| crystal | symmetry | experimental value | method | remark | formation energy [eV per atom] |
|---|---|---|---|---|---|
| In2PbFeCl6 | R-3 | - | GGA-PBEsol | - | -0.8 |
| tetragonal Fe2CoB2 | No. 127 | - | SevenNet-0 (machine-learned potential) | doubtful: it relaxed to a cell whose proportions differ from the given one's by over 8% | -0.3 |
| hexagonal VPd3 | No. 194 | - | HSE | doubtful | -0.4 |
| monoclinic Ti2MnSe3S3 | No. 8 | - | HSE | doubtful: it includes the strain energy of another functional's geometry | -1.1 |
| tetragonal Fe2CoPd | No. 139 | - | PET-OMat-S (machine-learned potential) | - | 0.0 |
| orthorhombic BaCu4Se3 | No. 63 | - | GGA-PBEsol | - | -0.6 |
| cubic NaSrPbNbO6 | No. 216 | - | MACE-MPA-0 (machine-learned potential) | - | -2.2 |
| cubic CaHfPb2O6 | No. 216 | - | r²SCAN | - | -2.3 |
| rhombohedral antimony(III) selenide | No. 167 | Sb2Se3 (orthorhombic, Pnma): formation enthalpy -127.6 kJ/mol (298 K) | PET-OMAD-S (machine-learned potential) | - | -0.2 |
| orthorhombic Ta2Zn | No. 69 | - | MACE-MPA-0 (machine-learned potential) | - | 0.0 |
| La4RhAg2In | R-3m | - | r²SCAN | - | -0.5 |
| TiAl3-type InPd3 | - | - | GGA-PBEsol | - | -0.5 |
| Fe4Pd3Ni | I4/mmm | - | SevenNet-l3i5 (machine-learned potential) | - | -0.1 |
| VMnGaC | P-3m1 | - | GGA-PBEsol | - | -0.4 |
| cubic ordered Hf3Sn0.5Si0.5 | No. 200 | - | HSE | - | -0.2 |
| TiB4 | Immm | - | RPA@PBEsol | doubtful: it includes the strain energy of another functional's geometry | -0.2 |